First-principles data

HSE06 band edges on the r2SCAN+rVV10 line-up gives a shorted capacitor of wurtzite ZnO (0001) between Cu(111) electrodes (8 cation planes thick, fcc Cu strained to fit the film, abrupt single-domain model) (remark: this method missed its lab check; sensitive to the k-mesh; a band edge is near the Fermi level in r2SCAN+rVV10, so carriers may spill into the film) an electron barrier (interface that the polarization points away from) of 0.05 eV, an electron barrier (interface that the polarization points toward) of 0.60 eV, a hole barrier (interface that the polarization points away from) of 2.50 eV and a hole barrier (interface that the polarization points toward) of 1.95 eV.

LDA on r2SCAN+rVV10 geometries gives ferroelectric orthorhombic (Pca2_1) Hf0.5Zr0.5O2(001) sandwiched between CoSi2(110) electrodes under short-circuit conditions (8 cation planes thick, ordered alloy, fluorite-type CoSi2 strained to fit the film, abrupt single-domain model, polarization counted from cubic fluorite) (remark: the same calculation in HSE06 missed its lab check) an electron barrier (interface that the polarization points toward) of 1.65 eV.

LDA on r2SCAN+rVV10 geometries gives a shorted capacitor of tetragonal (P4mm) PbZr0.5Ti0.5O3 (001) between VN(001) electrodes (17 cation planes thick, ending in PbO, ordered alloy, rock-salt VN strained to fit the film, abrupt single-domain model) (remark: the same calculation in HSE06 missed its lab check; carriers spilled into the film in r2SCAN+rVV10, so barriers and fields reflect a pinned band edge, not the interface) an electron barrier (interface that the polarization points away from) of -0.14 eV, an electron barrier (interface that the polarization points toward) of 0.38 eV, a hole barrier (interface that the polarization points away from) of 2.47 eV and a hole barrier (interface that the polarization points toward) of 1.96 eV.

PBEsol on r2SCAN+rVV10 geometries gives ferroelectric orthorhombic (Pca2_1) Hf0.5Zr0.5O2(111) sandwiched between short-circuited Ir(111) electrodes (6 cation planes thick, ordered alloy, fcc Ir strained to fit the film, abrupt single-domain model, polarization counted from cubic fluorite, with 1 O added for each outermost cation at its top interface, polarized toward the top interface) (remark: the same calculation in HSE06 missed its lab check) an electron barrier (interface that the polarization points away from) of 1.90 eV, an electron barrier (interface that the polarization points toward) of 2.72 eV, a hole barrier (interface that the polarization points away from) of 2.12 eV and a hole barrier (interface that the polarization points toward) of 1.30 eV.